{"formula": "LaBeSi", "sg": "P63/mmc, hexagonal", "xc": "DFT-PBE", "density [g/cm³]": 4.79, "energy above competing phases [meV/atom]": -33, "cohesive energy [eV/atom]": 4.73, "states at Fermi level [per eV per atom]": 0.76}
{"formula": "Cu2ZnTiS4", "sg": "I-4", "xc": "r2SCAN+rVV10", "net moment [μB/atom]": 0.0}